Computed values

crystal; space group; theory; formation energy [eV/atom]
SrNiHf2O6 (strontium nickel hafnium oxide); Cmcm, no. 63; r²SCAN+U; -3.20
CoAl3O6 (cobalt aluminum oxide); R32, no. 155; DFT (r2SCAN); -2.79